{"formula": "Zr₂CO", "sg": "Pmma", "xc": "SevenNet-0 (machine-learned potential)", "bulk elastic modulus [GPa]": 163}
{"formula": "PdCu₂Ag", "sg": "P4/mmm", "xc": "PET-OMAD-S (machine-learned potential)", "bulk elastic modulus [GPa]": 149}
{"formula": "InTlS₂", "sg": "I4/mcm", "xc": "PBEsol", "bulk elastic modulus [GPa]": 27}
{"formula": "MgTl2ZnF6", "sg": "Fm-3m", "xc": "PET-MAD-S 1.6 (machine-learned potential)", "bulk elastic modulus [GPa]": 78}
{"formula": "Hf₂CuAl", "sg": "Pmmm", "xc": "PBEsol", "bulk elastic modulus [GPa]": 124}
{"formula": "HfTa₃CN₃", "sg": "P3m1", "xc": "PBEsol", "bulk elastic modulus [GPa]": 332}
{"formula": "Hf₂AlSiGe", "sg": "Imm2", "xc": "PET-OMat-S (machine-learned potential)", "bulk elastic modulus [GPa]": 128}
{"formula": "In₃AlP₃Sb", "sg": "R3m", "xc": "PBEsol", "bulk elastic modulus [GPa]": 61}